Simulation summary

NaHZr2O5 (space group Cm, no. 8) was studied in SCAN, where its hole conductivity effective mass (directional harmonic mean) equals 1.744 m_0.
KBiZr2O6 (space group Amm2, no. 38) was studied in PBEsol, where its hole conductivity effective mass (directional harmonic mean) equals 1.786 m_0.
Within PBE, Y2Ga3N5 (space group I4/mmm) (remark: doubtful) is found to have a hole conductivity effective mass (directional harmonic mean) of 0.315 m_0.
Within LAK, GeHf2N4 (space group Pm, no. 6) (remark: doubtful) is found to have a hole conductivity effective mass (directional harmonic mean) of 2.326 m_0.
Within PW91, SnSi2O6 (space group C222, no. 21) (biaxially strained by -1.5% in the (100) plane) (remark: doubtful) is found to have a hole conductivity effective mass (directional harmonic mean) of 2.931 m_0.
ordered AlAs0.75Sb0.25 (space group Amm2, no. 38) was studied in PBE+D3, where its hole conductivity effective mass (directional harmonic mean) equals 0.220 m_0, its Voigt–Reuss–Hill shear modulus equals 37.81 GPa, its Young's modulus E in the Hill approximation equals 94.73 GPa, its VRH Poisson's ratio equals 0.253 and its estimated Vickers hardness (empirical correlation) equals 5.709 GPa.
Within PBEsol, ordered Mo0.5W0.5O3 (space group P4mm, no. 99) (biaxially strained by +1.2% in the (110) plane) (remark: doubtful: the cells may differ in a second way, such as a distortion that only some of them made, so their differences needn't come from the stated change) is found to have a hole conductivity effective mass (directional harmonic mean) of 3.146 m_0 and a strain energy per atom of 3.966 meV per atom.
InSc3O6 (space group Cm) (+3.6% biaxial strain in the (010) plane, other dimensions held) was studied in PBE, where its hole conductivity effective mass (directional harmonic mean) equals 3.612 m_0, its strain energy per atom equals 31.10 meV per atom and its direction-averaged in-plane stress σip (positive for tension) equals 10.59 GPa.
Within PBEsol, YGa3InN5 (space group Imm2, no. 44) (remark: doubtful) is found to have a hole conductivity effective mass (directional harmonic mean) of 0.536 m_0.
Within r2SCAN, LaLuAl2O6 (space group I-42m, no. 121) is found to have a hole conductivity effective mass (directional harmonic mean) of 1.037 m_0.
InGaAlAs3 (space group Cm, no. 8) was studied in PBEsol, where its hole conductivity effective mass (directional harmonic mean) equals 0.093 m_0.
Within r2SCAN, ordered Ba0.5Sr0.5Zr0.5Ti0.5O3 (space group P42/mmc, no. 131) (remark: doubtful) is found to have a hole conductivity effective mass (directional harmonic mean) of 1.246 m_0.
Within PBEsol, a free-standing 2D crystal of Bi3SbTe6 (strained +0.8% along both in-plane axes) (remark: doubtful) is found to have a hole conductivity effective mass (directional harmonic mean) of 0.468 m_0.
HCl (space group I4mm) (at 3 GPa) was studied in rev-vdW-DF2, where its hole conductivity effective mass (directional harmonic mean) equals 1.031 m_0.
GeSiN2 (space group P3m1) was studied in r2SCAN, where its hole conductivity effective mass (directional harmonic mean) equals 0.529 m_0.
Within LDA, AlInGa2O6 (space group R3) is found to have a hole conductivity effective mass (directional harmonic mean) of 1.629 m_0.
Within PBEsol, Pb2ZrTiO6 (space group I4mm) (+2% biaxial strain in the (001) plane, other dimensions held) is found to have a hole conductivity effective mass (directional harmonic mean) of 0.548 m_0, a strain energy per atom of 10.28 meV per atom and a direction-averaged in-plane stress σip (positive for tension) of 6.198 GPa.
GeSi2N4 (space group P21/m, no. 11) (biaxially strained by +0.8% in the (001) plane) was studied in GFN1-xTB (tight binding), where its hole conductivity effective mass (directional harmonic mean) equals 2.039 m_0, its strain energy per atom equals 1.363 meV per atom and its direction-averaged in-plane stress σip (positive for tension) equals 2.369 GPa.
BaPbHf2O6 (space group P4/mmm, no. 123) (at p = 2.5 GPa) was studied in r2SCAN+rVV10 (remark: doubtful), where its hole conductivity effective mass (directional harmonic mean) equals 1.575 m_0.
Within rVV10, GeZnO2 (space group P21/m, no. 11) is found to have a hole conductivity effective mass (directional harmonic mean) of 1.258 m_0.
Within LDA, AlB3P4 (space group P-43m) is found to have a hole conductivity effective mass (directional harmonic mean) of 0.299 m_0.
Li2PbTiO4 (space group I-4m2) (at 6 GPa) was studied in LDA+U, where its hole conductivity effective mass (directional harmonic mean) equals 0.604 m_0.
Within LDA, ordered Hf0.25Zr0.5Ti0.25O2 (space group C222, no. 21) (remark: doubtful) is found to have a hole conductivity effective mass (directional harmonic mean) of 2.647 m_0.
Within PBE, ordered In0.5Al0.5N (space group P-6m2, no. 187) (at p = 4 GPa) is found to have a hole conductivity effective mass (directional harmonic mean) of 0.604 m_0.